Simulation summary

the reaction CH3CHC(O)CHCHCHC* → CH2CHC(O)CHCHCHC* + H* on Rh(111) | harmonic transition-state theory on rev-vdW-DF2 (remark: this method missed its lab check on barriers) | log10 of the rate constant of the forward reaction in s⁻¹ at 200 °C 7.0 | log10 of the rate constant of the forward reaction in s⁻¹ at 300 °C 7.9 | log10 of the rate constant of the forward reaction in s⁻¹ at 400 °C 8.6 | log10 of the reverse rate constant in s⁻¹ at 300 °C, per site at unit coverages 6.3
the reaction CH3CH2I* → CH2CH2I* + H* on W(110) | r2SCAN+rVV10//rev-vdW-DF2 (remark: the same calculation in rev-vdW-DF2 missed its lab check; further bonds break past the saddle) | E<sub>a</sub> from the adsorbed reactant 0.05 eV | saddle-point energy with respect to the gaseous reactant -1.51 eV
adsorbate-free m-HfO<sub>2</sub>(-111), ligand transfer O* + NbF5 → O-NbF4* + F*, which hands F to a top Hf atom (originally bonded to 6 O), A = 1.31 nm² per surface cell | transition-state theory on ωB97M-V//r2SCAN+rVV10 (remark: not checked against measurements; a higher saddle may lie on the way) | lg(k/s⁻¹) at 150 °C, reactant already adsorbed 6.6 | lg(k/s⁻¹) at 250 °C, reactant already adsorbed 7.7 | lg(k/s⁻¹) at 350 °C, reactant already adsorbed 8.5
silicon–oxygen bond hydrolysis by H2O(l) in hydrogen silsesquioxane modeled as the SiH<sub>2</sub>(OSiH<sub>3</sub>)–OSiH<sub>3</sub> cluster, extra explicit H2O: 3, medium: pure water, mechanism: associative | ωB97M-V/SMD//B3LYP-D4 (remark: this method missed its lab check; in ωB97M-V/SMD it lies below a neighboring minimum, so is no barrier from that side) | Gibbs free energy change from the isolated reactants to the third transition state (coupled Si-O cleavage and H transfer) at 25 °C 68.8 kJ/mol
the gas-phase dissociation TiCl(NH2)3⁺ → TiCl(NH2)2⁺ + NH2 | ωB97M-V//ωB97X-D3(BJ) (remark: not checked against measurements) | reaction energy for dissociation at 0 K 2.09 eV
SiH<sub>2</sub>Cl<sub>2</sub> adsorption on Si-terminated MnP-type RhSi(011), axes ordered b < a < c | detailed balance with unit sticking on r2SCAN+rVV10//rev-vdW-DF2 (remark: the same calculation in rev-vdW-DF2 missed its lab check on binding energies; some starts fell apart, so it may be short-lived) | log₁₀ of the desorption rate coefficient in s⁻¹ at 200 °C 10.6 | log₁₀ of the desorption rate coefficient in s⁻¹ at 300 °C 11.4 | log₁₀ of the desorption rate coefficient in s⁻¹ at 400 °C 11.9
aqueous conversion of [CeF4(H2O)4] (dodecahedral, singlet) to [CeF4(H2O)2] (octahedral, singlet), water in the balanced reaction taken as liquid | ωB97M-V/SMD//B3LYP-D4 with no outer waters (remark: not checked against measurements) | ΔG°(25 °C) -8.4 kJ/mol
gas-phase dissociative ionization e⁻ + AlMe(NCO) → Al(NCO) + CH3⁺ + 2 e⁻ | ωB97M-V//ωB97X-D3(BJ) (remark: not checked against measurements) | thermochemical onset at 0 K 11.12 eV
polar orthorhombic (Pca21) HfO2 with Cr on 12.5% of the cation sites and compensating vacancies on 3.12% of the O sites, stress-free, one quasi-random Hf28Cr4O62 cell, single domain, axis 1 the long one and 3 along the polarization as counted from fluorite | r2SCAN+rVV10 (remark: not checked against measurements) | elastic constant C<sub>11</sub> 370 GPa | elastic constant C<sub>22</sub> 386 GPa | elastic constant C<sub>33</sub> 394 GPa | elastic constant C<sub>23</sub> 136 GPa | elastic constant C<sub>13</sub> 117 GPa | elastic constant C<sub>12</sub> 149 GPa
β-Si<sub>3</sub>N<sub>4</sub>(0001) with surface group densities of 6.0 nm⁻² (OH) and 6.0 nm⁻² (NH), reaction aniline → NHPh* + H* (by N-H scission, opening one of the surface's Si-N bonds), slab cell with a surface area of 1.50 nm² | r2SCAN+rVV10 (remark: this method missed its lab check on barriers; the slab has a lower form) | E<sub>a</sub> from the adsorbed state 2.80 eV | TS energy relative to separated reactants 2.03 eV
reaction Sc(acac)* → Sc(CH3C(O)CHC(CH2)O)* + H* on Sc/Si-terminated ScSi(010) (axes c < a < b), acac: acetylacetonate | r2SCAN+rVV10//rev-vdW-DF2 (remark: the same calculation in rev-vdW-DF2 missed its lab check; the program warned about an electronic state; the barrier may be too low, as DFT didn't follow the whole path) | E<sub>a</sub> from the adsorbed reactant 0.91 eV
unsupported w-ZnO(0001) film (P6_3mc, 2 cation layers), (2×2) surface cell of 36 Å², F⁻ added to the positive face and H⁺ to the negative face, 2 of each | r2SCAN+rVV10 (remark: not checked against measurements; sensitive to the arrangement of H) | vacuum level on the side the polarization points toward minus that on the opposite side 1.64 eV
gas-phase reaction Si(OtBu)4 → Si(OtBu)3 + OtBu | r2SCAN-D4//PBE0-D3(BJ) (remark: not checked against measurements) | ΔH<sub>diss</sub>(298 K) of the bond 495.6 kJ/mol
AlH<sub>2</sub>F/Mo(110) | detailed balance with unit sticking on r2SCAN+rVV10//rev-vdW-DF2 (remark: the same calculation in rev-vdW-DF2 missed its lab check on binding energies; some starts fell apart, so it may be short-lived) | log₁₀ of the desorption rate coefficient in s⁻¹ at 200 °C -18.8 | log₁₀ of the desorption rate coefficient in s⁻¹ at 300 °C -12.7 | log₁₀ of the desorption rate coefficient in s⁻¹ at 400 °C -8.4
Y2Ni2Ga (Immm), axes a < b < c | DFT-r2SCAN | a-axis length 4.172 angstrom | b lattice parameter 5.325 angstrom | cell length c 8.264 angstrom
H-covered 4H-SiC(000-1) with bilayer steps, apart from the reacting sites, reaction B(CH3)3(g) → B(CH3)2* + CH3* (dissociative adsorption) at two neighbouring atoms of a step's edge (bare Si and bare Si), lateral cell area of 2.62 nm² | transition-state theory on rev-vdW-DF2//r2SCAN+rVV10 (remark: r2SCAN+rVV10 missed its lab check on barriers; a spin crossing wasn't calculated) | common logarithm of the rate constant in s⁻¹ for the adsorbed reactant to cross the barrier at 1100 °C 12.1 | common logarithm of the rate constant in s⁻¹ for the adsorbed reactant to cross the barrier at 1350 °C 12.3 | common logarithm of the rate constant in s⁻¹ for the adsorbed reactant to cross the barrier at 1600 °C 12.4
the reaction Al(C2H5)(Cp)* → Al(Cp)* + C2H5* on Al-terminated Al3Ti(110) | harmonic transition-state theory on rev-vdW-DF2 (remark: this method missed its lab check on barriers; the saddle has no imaginary mode on a rigid slab) | log10 of the rate constant of the forward reaction in s⁻¹ at 200 °C 11.7 | log10 of the rate constant of the forward reaction in s⁻¹ at 300 °C 11.8 | log10 of the rate constant of the forward reaction in s⁻¹ at 400 °C 11.9 | log10 of the reverse rate constant in s⁻¹ at 300 °C, per site at unit coverages 11.2
OH-terminated amorphous SiO<sub>2</sub> (4.1 OH/nm²), reaction O-H* + O-SiCl3* → (O)2SiCl2* + HCl (later ligand exchange; following O-H* + SiCl4 → O-SiCl3* + HCl; the grafted Si is bonded to one O of the surface), lateral cell area of 1.45 nm² | transition-state theory on RPBE//r2SCAN+rVV10 (remark: r2SCAN+rVV10 missed its lab check on barriers; one patch of a glass that a learned potential made) | log10 of k in 1/s for the activated step at a temperature of 100 °C -5.8 | log10 of k in 1/s for the activated step at a temperature of 200 °C -2.2 | log10 of k in 1/s for the activated step at a temperature of 300 °C 0.1 | log10 of k in 1/s for the activated step at a temperature of 400 °C 1.7
TiAl (P4/mmm), randomly placed Ti atoms on Al sites, 11.8 per 100 lattice sites, or 24% of the Al sites, atoms at rest, averaged over directions | r2SCAN + Kubo-Greenwood on PBEsol geometries (remark: not checked against measurements) | residual resistivity ρ<sub>0</sub> 127 μΩ·cm | residual resistivity per unit defect concentration 11 μΩ cm per % of sites
polar orthorhombic (Pca21) ZrO2 with La on 6.25% of the cation sites and compensating vacancies on 1.56% of the O sites, (001) film at 0% biaxial strain, one quasi-random Zr30La2O63 cell, single domain, axis 1 the long one and 3 along the polarization as counted from fluorite | DFT-r2SCAN (remark: not checked against measurements) | elastic constant C<sub>44</sub> 80 GPa | elastic constant C<sub>55</sub> 70 GPa | elastic constant C<sub>66</sub> 102 GPa
LiPd<sub>2</sub>Tl intermetallic (No. 139), r2SCAN-relaxed structure | DFT-PBEsol | ballistic-limit conductance per cross-sectional area, current crossing the (001) plane 0.839 ×10¹⁵ S/m² | ballistic-limit conductance per cross-sectional area, current crossing the (100) plane 0.457 ×10¹⁵ S/m² | ballistic-limit conductance per cross-sectional area, current crossing the (110) plane 0.522 ×10¹⁵ S/m² | ballistic-limit conductance per cross-sectional area, current crossing the (101) plane 0.578 ×10¹⁵ S/m² | ballistic-limit conductance per cross-sectional area, current crossing the (111) plane 0.551 ×10¹⁵ S/m²
freestanding (001)-oriented ZrO<sub>2</sub> thin film 12 cation layers thick, cut from the ferroelectric orthorhombic Pca2_1 phase, P along c, 1 F⁻ adsorbed on the P+ surface and 1 F substituting for O on the P− surface per 27 Å² | r2SCAN+rVV10 (remark: not checked against measurements; the k-mesh can miss a band edge) | electron affinity E<sub>vac</sub> − E<sub>C</sub> (bulk E<sub>C</sub>, surface with positive bound polarization charge) 2.35 eV | electron affinity χ of the negatively poled surface, referenced to the bulk conduction band minimum 2.99 eV
bare, distorted (100) surface of cubic TaN, C atom (in C3H9Si; bonded to 3 H and Si; one of 3 alike) of reacted SiHMe3 (split into C3H9Si (on N) and H (on Ta)), areal coverage of 0.65 per square nanometer | r2SCAN+rVV10 (remark: the thin slab distorts; the surface is metastable, as it has a lower form; other products may be lower) | minimum bond distance r<sub>min</sub>(C–H) 1.09 angstrom | maximum C–H bond length 1.10 angstrom | d_C-Si 1.87 angstrom | height above the topmost non-hydrogen atom of the adsorbate-free surface 2.8 angstrom
ZrN (Fm-3m), Cu migration by the vacancy mechanism, on Zr's site, paired with a vacancy of Zr | RPBE on r2SCAN geometries (remark: not checked against measurements; activation energies built on it missed their lab check) | activation energy for migration in three dimensions 2.90 eV | E<sub>saddle</sub>,max (solute hops) − E<sub>min</sub> (solute–vacancy pair) 2.90 eV